Within DD-PBE0 on HSE06 geometries, a C interstitial defect in silicon-I (charge +1, spin 1/2, about C2v symmetry, nucleus: Si with 4 Si at 2.34 to 2.36 Å, 5.32 Å from the atom with the most spin, mean of 4 alike) (remark: the isotropic part lacks core polarization) is found to have a ²⁹Si isotropic hyperfine coupling constant of -7.43 MHz and an anisotropic part b of the silicon-29 hyperfine interaction (where A∥ = a + 2b) of -1.42 MHz.